Computed values

Within PET-OMat-S (machine-learned potential), tetragonal MgTi₁₁Si₈ in P4/m, tetragonal is found to have a heat of formation of -0.71 eV atom⁻¹.
Within HSEsol, orthorhombic Sr₂ZrTiO₆ in Pmm2, orthorhombic is found to have a computed band gap E_g of 4.00 eV.
Within PBE, tetragonal BAlSb₂ in P4̄m2, tetragonal (uniaxial [110] strain of +1.2%) is found to have an E_strained − E_unstrained of 0.741 meV atom⁻¹ and an applied uniaxial stress (σ > 0 for tension) of 0.880 GPa.
marcasite iron disulfide in Pnnm, orthorhombic was studied in WC, where its computed smallest direct gap equals 1.314 eV.